HSE06 run on Mn3Zn2Ga2 (100) surface [#12], 9.0 Å thick layer (remark: doubtful: it includes the strain energy of another functional's geometry) finished: surface formation energy = 1.17 J/m^2
HSE06 run on In2Ga3Al2N7 [#8], carbon-for-nitrogen substitution (C_N) (next to 3 Al and 1 Ga), substituted fraction x = 1/21 (remark: doubtful) finished: calculated width of the largest electronic gap close to EF = 1.112 eV
SOGGA run on ScW (001) surface [#129], 15.0 Å thick layer finished: work function = 3.04 eV
N12 run on CuInS2 [Pnma], (110) surface, 9.2 Å film (remark: doubtful: it includes the strain energy of another functional's geometry) finished: surface formation energy = 0.19 J/m^2